{"formula": "monoclinic FeRh₃Bi₈", "sg": "Cm, No. 8", "xc": "r2SCAN+rVV10", "magnetic moment [μB/atom]": 0.0}
{"formula": "tetragonal Fe₄CoNiPd₂Al₈", "sg": "I4/mmm, No. 139", "xc": "r2SCAN+rVV10", "magnetic moment [μB/atom]": 0.2}
{"formula": "monoclinic Cr₂WSe₅", "sg": "C2/m, No. 12", "xc": "r2SCAN+rVV10", "remark": "the magnetic order is undecided", "magnetic moment [μB/atom]": 0.7}
{"formula": "orthorhombic FrNiO₂", "sg": "Cmce, No. 64", "xc": "r2SCAN", "magnetic moment [μB/atom]": 0.0}